DFT results

ωB97X-D3(BJ) gives the reactant complex of the gas-phase insertion WO2Cl2 + GeH2 → WO2(GeH2Cl)Cl (singlet) an entropy at 298 K and 1 bar relative to the separated reactants of -156.3 J/(mol K), a W-H distance (additional bond between the two reactants) of 1.87 Å, a W-H Mayer bond order (additional bond between the two reactants) of 0.51, a O-Ge distance (additional bond between the two reactants) of 1.96 Å, a O-Ge Mayer bond order (additional bond between the two reactants) of 0.55 and a total Hirshfeld charge on the first reactant's atoms of -0.11 e.

ωB97X-D3(BJ) gives the product complex of the gas-phase protolysis Ir(cod)Cp + N2H4 → Ir(NH2NH)(cod) + CpH (singlet; cod: 1,5-cyclooctadiene) an entropy at 298 K and 1 bar relative to the separated reactants of -197.2 J/(mol K) and a total Hirshfeld charge on the first reactant's atoms of -0.06 e.

ωB97X-D3(BJ) gives the association complex formed by WO(CH3)2F2 and Al(CH3)3 in the gas phase before they exchange ligands to yield WO(CH3)3F and Al(CH3)2F (singlet) an entropy at 298 K and 1 bar relative to the separated reactants of -159.0 J/(mol K), a O-Al distance (additional bond between the two reactants) of 2.01 Å, a O-Al Mayer bond order (additional bond between the two reactants) of 0.39 and a total Hirshfeld charge on the first reactant's atoms of 0.27 e.

ωB97X-D3(BJ) gives the Mo(CH2CHCHCH2)2···CH3CH2I precursor complex on the gas-phase oxidative-addition pathway to Mo(CH2CHCHCH2)2(C2H5)I (triplet) an entropy at 298 K and 1 bar relative to the separated reactants of -168.2 J/(mol K), a total Hirshfeld charge on the first reactant's atoms of -0.23 e and a net spin population on the first reactant's atoms of 1.91.

ωB97X-D3(BJ) gives the reactant complex of the gas-phase abstraction Ti(CH3)2Cp2 + OH → Ti(CH2)(CH3)Cp2 + H2O (doublet) an entropy at 298 K and 1 bar relative to the separated reactants of -106.3 J/(mol K), a total Hirshfeld charge on the first reactant's atoms of 0.06 e and a net spin population on the first reactant's atoms of 0.00.

ωB97X-D3(BJ) predicts that the reactant complex of the gas-phase protolysis TiF4 + CH3CH2OH → Ti(CH3CH2O)F3 + HF (singlet) has an entropy at 298 K and 1 bar relative to the separated reactants of -142.9 J/(mol K) and a total Hirshfeld charge on the first reactant's atoms of -0.25 e.

ωB97X-D3(BJ) gives the reactant complex of the gas-phase abstraction Mo(PhEt)2 + CH3 → Mo(cyclo[C(CH2CH2)CHCHCHCHCH])(PhEt) + CH4 (doublet; PhEt: ethylbenzene) an entropy at 298 K and 1 bar relative to the separated reactants of -96.5 J/(mol K), a total Hirshfeld charge on the first reactant's atoms of 0.00 e and a net spin population on the first reactant's atoms of 0.02.

ωB97X-D3(BJ) gives the product complex of the gas-phase protolysis Ir(hfac)(CO)2 + CH3OH → Ir(CH3O)(CO)2 + Hhfac (singlet; Hhfac: hexafluoroacetylacetone (enol), hfac: hexafluoroacetylacetonate) an entropy at 298 K and 1 bar relative to the separated reactants of -171.0 J/(mol K) and a total Hirshfeld charge on the first reactant's atoms of 0.06 e.

ωB97X-D3(BJ) (ωB97X-V for some structures) gives the reactant complex of the gas-phase ligand exchange Ni(tmeda)Cl2 + SiH2I2 → Ni(tmeda)ClI + SiH2ClI (triplet; tmeda: tetramethylethylenediamine) an entropy at 298 K and 1 bar relative to the separated reactants of -167.7 J/(mol K).

ωB97X-D3(BJ) predicts that the reactant complex of the gas-phase protolysis Mo(OH)2Cl2 + H2O → Mo(OH)3Cl + HCl (triplet) has an entropy at 298 K and 1 bar relative to the separated reactants of -145.4 J/(mol K), a total Hirshfeld charge on the first reactant's atoms of -0.21 e and a net spin population on the first reactant's atoms of 1.96.

ωB97X-D3(BJ) predicts that the reactant complex of the gas-phase abstraction TaH3Cp2 + CH3 → TaH2Cp2 + CH4 (doublet) has an entropy at 298 K and 1 bar relative to the separated reactants of -98.5 J/(mol K), a total Hirshfeld charge on the first reactant's atoms of -0.01 e and a net spin population on the first reactant's atoms of 0.03.

ωB97X-D3(BJ) predicts that the reactant complex of the gas-phase protolysis PtCl2(CO)2 + CH3CH2OH → Pt(CH3CH2O)Cl(CO)2 + HCl (singlet) has an entropy at 298 K and 1 bar relative to the separated reactants of -145.3 J/(mol K) and a total Hirshfeld charge on the first reactant's atoms of 0.02 e.

ωB97X-D3(BJ) gives the association complex formed by NbI5 and Al(C2H5)3 in the gas phase before they exchange ligands to yield Nb(C2H5)I4 and Al(C2H5)2I (singlet) an entropy at 298 K and 1 bar relative to the separated reactants of -194.9 J/(mol K) and a total Hirshfeld charge on the first reactant's atoms of 0.24 e.

ωB97X-D3(BJ) gives the initial complex formed between Mo(OH)2F4 and H2O in the gas phase before protolytic cleavage to Mo(OH)3F3 and HF (singlet) an entropy at 298 K and 1 bar relative to the separated reactants of -129.7 J/(mol K), a H-O distance (additional bond between the two reactants) of 1.56 Å, a H-O Mayer bond order (additional bond between the two reactants) of 0.20 and a total Hirshfeld charge on the first reactant's atoms of -0.15 e.

ωB97X-D3(BJ) gives the reactant complex of the gas-phase abstraction Nb(N(CH3)2)5 + H → Nb(CH3NCH2)(N(CH3)2)4 + H2 (doublet) an entropy at 298 K and 1 bar relative to the separated reactants of -88.8 J/(mol K), a Nb-H distance (additional bond between the two reactants) of 1.79 Å, a Nb-H Mayer bond order (additional bond between the two reactants) of 0.85, a total Hirshfeld charge on the first reactant's atoms of 0.12 e and a net spin population on the first reactant's atoms of 0.93.

ωB97X-D3(BJ) gives the reactant complex of the gas-phase abstraction Ir(MeCp)(chd) + F → Ir(cyclo[CH2CHCHCHCHCH])(MeCp) + HF (doublet; chd: 1,3-cyclohexadiene) an entropy at 298 K and 1 bar relative to the separated reactants of -107.8 J/(mol K), a Ir-F distance (additional bond between the two reactants) of 1.97 Å, a Ir-F Mayer bond order (additional bond between the two reactants) of 0.63, a total Hirshfeld charge on the first reactant's atoms of 0.31 e and a net spin population on the first reactant's atoms of 0.93.

ωB97X-D3(BJ) predicts that the reactant complex of the gas-phase ligand exchange SnCl2 + SiH3N(CH3)2 → Sn(N(CH3)2)Cl + SiH3Cl (singlet) has an entropy at 298 K and 1 bar relative to the separated reactants of -181.9 J/(mol K) and a total Hirshfeld charge on the first reactant's atoms of -0.21 e.

ωB97X-D3(BJ) predicts that the reactant complex of the gas-phase abstraction Rh(Me-amd)(CO)2 + F → Rh(CH3NC(CH2)NCH3)(CO)2 + HF (doublet; Me-amd: N,N'-dimethylacetamidinate) has an entropy at 298 K and 1 bar relative to the separated reactants of -131.6 J/(mol K), a Rh-F distance (additional bond between the two reactants) of 2.10 Å, a Rh-F Mayer bond order (additional bond between the two reactants) of 0.68, a total Hirshfeld charge on the first reactant's atoms of 0.43 e and a net spin population on the first reactant's atoms of 0.81.

ωB97X-D3(BJ) gives the reactant complex of the gas-phase protolysis Zr(OH)3Cl + H2O → Zr(OH)4 + HCl (singlet) an entropy at 298 K and 1 bar relative to the separated reactants of -145.4 J/(mol K) and a total Hirshfeld charge on the first reactant's atoms of -0.17 e.

ωB97X-D3(BJ) predicts that the association complex formed by Ga(CH3)2F and Al(CH3)3 in the gas phase before they exchange ligands to yield Ga(CH3)3 and Al(CH3)2F (singlet) has an entropy at 298 K and 1 bar relative to the separated reactants of -197.3 J/(mol K), a Ga-Al distance (additional bond between the two reactants) of 2.54 Å, a Ga-Al Mayer bond order (additional bond between the two reactants) of 0.24, a C-Al distance (additional bond between the two reactants) of 2.16 Å, a C-Al Mayer bond order (additional bond between the two reactants) of 0.57 and a total Hirshfeld charge on the first reactant's atoms of -0.03 e.

ωB97X-D3(BJ) predicts that the reactant complex of the gas-phase abstraction Pt(CH3)2(cod) + F → Pt(cyclo[CH2CH2CHCHCH2CHCHCH])(CH3)2 + HF (doublet; cod: 1,5-cyclooctadiene) has an entropy at 298 K and 1 bar relative to the separated reactants of -117.6 J/(mol K), a Pt-F distance (additional bond between the two reactants) of 2.11 Å, a Pt-F Mayer bond order (additional bond between the two reactants) of 0.66, a total Hirshfeld charge on the first reactant's atoms of 0.37 e and a net spin population on the first reactant's atoms of 0.77.

ωB97X-D3(BJ) predicts that the reactant complex of the gas-phase ligand exchange Cu(acac)2 + BCl3 → Cu(acac)Cl + BCl2OC(CH3)(CHC(CH3)(O)) (doublet; acac: acetylacetonate) has an entropy at 298 K and 1 bar relative to the separated reactants of -174.1 J/(mol K), a total Hirshfeld charge on the first reactant's atoms of 0.39 e and a net spin population on the first reactant's atoms of 1.00.

ωB97X-D3(BJ) predicts that the reactant complex of the gas-phase ligand exchange CuCl + GeH4 → CuH + GeH3Cl (singlet) has an entropy at 298 K and 1 bar relative to the separated reactants of -106.3 J/(mol K), a Cu-Ge distance (additional bond between the two reactants) of 2.50 Å, a Cu-Ge Mayer bond order (additional bond between the two reactants) of 0.42 and a total Hirshfeld charge on the first reactant's atoms of -0.13 e.

ωB97X-D3(BJ) predicts that an intermediate minimum on the potential energy surface for the gas-phase ligand exchange TaF5 + Ga(CH3)3 → Ta(CH3)F4 + Ga(CH3)2F (singlet, with both the old and the new bonds) has an entropy at 298 K and 1 bar relative to the separated reactants of -172.7 J/(mol K) and a total Hirshfeld charge on the first reactant's atoms of -0.15 e.